Calculated properties

Q: What does r²SCAN give for Na3MgNbO5 (P1)?
A: The volume is 11.7 Å³ per atom.

Q: What does r²SCAN give for NaLiThN2 (P-3m1)?
A: The volume is 14.4 Å³ per atom.

Q: What does r²SCAN give for La2PtCuGe6 (#99)?
A: The net magnetic moment is 0.00 μB per atom.

Q: What does PBE give for Cs5Ag2F8 (#12)?
A: The formation energy is -2.12 eV per atom.

Task: estimate the r2SCAN+rVV10 result for TlMn3GaO8 (#166).
Answer: bulk modulus 66 GPa

Task: estimate the DD-r2SCANH result for NaSi2O4(OH) (#1).
Answer: excess of the least direct gap over the band gap by DD-r2SCANH 0.04 eV

Q: What does r²SCAN give for PaAuZn (P63/mmc)?
A: The density is 13.55 g/cm³, the energy above competing phases is -8 meV/atom, the cohesive energy is 4.11 eV/atom and the states at Fermi level is 0.76 per eV per atom.

Task: estimate the r²SCAN result for CuCr5S8 (#8).
Answer: formation energy -0.95 eV per atom

Q: What does r2SCAN+rVV10 give for LiYTe2 (#141)?
A: The formation energy is -1.51 eV per atom.

Q: What does PBE give for TlF (I213)?
A: The formation energy is -1.61 eV per atom.
As measured, TlF (Pbcm) has a formation enthalpy of -324.7 kJ/mol (298 K).

Q: What does r²SCAN give for ThMn2Fe2Si4 (#99)?
A: The largest atomic moment is 2.33 μB, the magnetisation is 0.00 T, the size of the spin polarisation at Fermi level is 0.0 % and the lead of parallel spins over the best other order is -6.2 meV per magnetic atom.

Q: What does PBEsol+DMFT at 600 K, paramagnetic give for MnVO3-I (double counting: following, kelvin: 600)?
A: The gap of the paramagnet by DMFT is 0.6 eV, the paramagnet's largest lasting local moment along one axis by DMFT is 4.8 μB and the largest instantaneous local moment along one axis by DMFT is 4.81 μB.